First-principles data

| compound | space group | system | functional | remark | result |
|---|---|---|---|---|---|
| gaseous MoCl4(NH2) | - | - | PBE0-D3(BJ) | - | shortest Mo-Cl distance (centre to ligand) 2.244 Å; longest Mo-Cl distance (centre to ligand) 2.305 Å; Mo-N distance (centre to ligand) 1.869 Å; intrinsic atomic orbital charge on the central Mo 1.30 e; Bader charge on the central Mo 2.17 e |
| the gas-phase reaction Zr(OtBu)4 + HF → ZrF(OtBu)3 + tBuOH | - | - | r²SCAN-D4//PBE0-D3(BJ) | not checked against measurements; the saddle lies below the separated products; the reactants first form a complex; the barrier from the reactants' complex may be much higher | activation enthalpy at 298 K (one step, from separated reactants) -57.6 kJ/mol |
| gas-phase reaction Ru(tmm)(CO)2 + Si(NH2)(OSiH3)3 → RuH(NHSi(OSiH3)3)(tmm)(CO)2 | - | second reactant: a molecular model of an amino group on oxide; surface modeled: silicon oxynitride; tmm: trimethylenemethane | r²SCAN-D4//ωB97X-D3(BJ) | not checked against measurements; the saddle lies below the product | activation enthalpy at 298 K (from separated reactants, singlet path) 55.4 kJ/mol |
| amorphous InGaZnO4 | - | O atom (neighbours Zn at 2.02 Å (which has 5 O), In at 2.22 Å (6 O), In at 2.24 Å (6 O), In at 2.32 Å (6 O); 2.56 Å from the defect) at interstitial H (charge -1; as H on metal; nearest metals Ga at 1.6 Å, In at 2.5 Å, In at 2.8 Å, In at 3.1 Å and Ga at 3.2 Å) | LAK ΔSCF on r²SCAN geometries | not checked against measurements; a learned potential made the glass; usually not the lowest form at this charge; without the cell's charged background, about 0.2 eV higher per unit of positive charge | core-level O 1s binding-energy shift (relative to its element's mean in the defect-free film) -0.69 eV |
| hydrolytic B-O cleavage of B(OH)2-OSi(OH)3 (a cluster representing borosilicate glass) by aqueous acid (H3O⁺) | - | microsolvated by 3 extra waters, 1 mol/L etchant, associative route | r²SCAN-D4/SMD//B3LYP-D4 | this method missed its lab check; probably too high, as the hydronium must stay beside the bond | Gibbs energy of the reactant complex relative to the separated reactants (25 °C) 25.5 kJ/mol; Gibbs energy of the first transition state relative to the separated reactants (B-O forms, 25 °C) 52.5 kJ/mol; Gibbs energy of the first intermediate relative to the separated reactants (adduct, 25 °C) 46.9 kJ/mol; Gibbs energy of the second intermediate relative to the separated reactants (adduct, 25 °C) 57.9 kJ/mol; Gibbs energy of the third transition state relative to the separated reactants (B-O breaks and H transfer, 25 °C) 69.9 kJ/mol; Gibbs energy of the product complex relative to the separated reactants (25 °C) 29.6 kJ/mol |
| the gas-phase ligand exchange RhH(CO)4 + Al(CH3)3 → Rh(CH3)(CO)4 + AlH(CH3)2 | - | - | ωB97M-V on a saddle from the learned potential OrbMol-v2 | not checked against measurements; DFT didn't confirm this saddle | transition-state electronic energy relative to the separated reactants (singlet path) 165.9 kJ/mol |
| amorphous InGaZnO4 with an amorphous HfO2 overlayer | - | In atom (bonded to 6 O at 2.05 to 2.38 Å; 5.5 Å into the amorphous InGaZnO4 from the interface) in a stack | PBEsol ΔSCF on HSE06 geometries | atoms' shifts narrowly missed their lab check; one small model of the interface | core-level In 3d binding-energy shift (relative to the mean line inside the amorphous InGaZnO4) -0.01 eV; initial-state part of the In 3d shift (relative to the mean line inside the amorphous InGaZnO4) -0.03 eV; final-state (screening) part of the In 3d shift (relative to the mean line inside the amorphous InGaZnO4) 0.02 eV |
| dissociation of GeO(OH)⁺ into GeO⁺ and OH in the gas phase | - | - | ωB97M-V//ωB97X-D3(BJ) | not checked against measurements | dissociation energy at 0 K 2.90 eV |
| aqueous Si–N bond cleavage in Si(OH)3-NHSiH3 (Si3N4 cluster model) by H2O with the assistance of H3PO4 | - | microsolvated by 3 extra waters, 1 mol/L etchant, associative route | LC-ωPBE-D3(BJ)/SMD//B3LYP-D4 | this method missed its lab check | Gibbs energy of the reactant complex relative to the separated reactants (25 °C) 22.0 kJ/mol; Gibbs energy of the first transition state relative to the separated reactants (Si-O forms, 25 °C) 41.6 kJ/mol; Gibbs energy of the first intermediate relative to the separated reactants (adduct, 25 °C) 25.9 kJ/mol; Gibbs energy of the second intermediate relative to the separated reactants (adduct, 25 °C) 22.8 kJ/mol; Gibbs energy of the third transition state relative to the separated reactants (Si-N breaks, 25 °C) 33.8 kJ/mol; Gibbs energy of the product complex relative to the separated reactants (25 °C) -19.2 kJ/mol |
| one Pt atom on a free-standing octahedral (1T) HfSe2 monolayer missing one Se atom from its upper face | - | deposited from above, final relaxed position | r²SCAN+rVV10 | - | Bader charge of Pt -1.00 e; Hirshfeld moment of Pt 0.00 μB; net spin moment 0 μB; shortest Pt-Hf distance 2.62 Å |
| bulk HfF4 | C2/c | etch reaction HfF4(s) + 4 CH4(g) → Hf(CH3)4(g) + 4 HF(g) | ωB97M-V//r²SCAN+rVV10 | only r2SCAN+rVV10 has a lab check's verdict | overall reaction energy per atom removed 12.35 eV |
| Si–N bond-breaking reaction between H3PO4 and Si(NH2)2F-NHSiH3 (silicon nitride in the cluster approximation) under aqueous conditions | - | 1 further explicit water, etchant at 1 mol/L, associative path | ωB97M-V/SMD//B3LYP-D4 | this method missed its lab check | electronic energy of the reactant complex relative to the separated reactants -62.9 kJ/mol; electronic energy of the first transition state relative to the separated reactants (Si-O forms) -59.9 kJ/mol; electronic energy of the first intermediate relative to the separated reactants (adduct) -122.9 kJ/mol; electronic energy of the second transition state relative to the separated reactants (2 H transfers) -94.6 kJ/mol; electronic energy of the second intermediate relative to the separated reactants (adduct) -148.5 kJ/mol; electronic energy of the third transition state relative to the separated reactants (Si-O forms) -125.3 kJ/mol |
| amorphous multicomponent oxide with In, Ga and Zn cations in a mole ratio of 2:1:1 | - | In atom (bonded to 6 O at 2.08 to 2.36 Å), quenched structure 1, no defects | LAK on r²SCAN geometries | such values missed their lab check, which had only other elements; a learned potential made the glass | quadrupole coupling C_Q of ¹¹⁵In 266 MHz |
| β-Si3N4(0001) with 6.0 OH and 6.0 NH per nm² | - | ordered monolayer of the silanetriol C18H40O3Si (O-H* + R-Si(OH)3 → O-Si(OH)2R* + H2O, R = octadecyl) | BEEF-vdW on rev-vdW-DF2 geometries | this kind of calculation missed its lab check; the silanes aren't cross-linked | packing density with the lowest energy per molecule (out of 2 and 4) 2.00 molecules/nm² |
| amorphous multicomponent oxide with In, Ga and Zn cations in a mole ratio of 1:1:2 | - | O atom (bonded to 1 In, 1 Ga and 2 Zn at 1.89 to 2.32 Å), quenched structure 4, no defects | LAK on r²SCAN geometries | such values missed their lab check; a learned potential made the glass | quadrupole coupling C_Q of ¹⁷O 2.66 MHz |
| Ga on As's site near the interface of pseudomorphic Al0.25Ga0.75As on GaAs(001) | - | 4.9 Å into the Al0.25Ga0.75As from interface 1, at a site bonded to 1 Al + 3 Ga | HSE06 hybrid DFT | one site in one model; shallow levels aren't counted | stable charge with the Fermi level at the VBM of GaAs 1 e; stable charge with the Fermi level at the CBM of GaAs -2 e |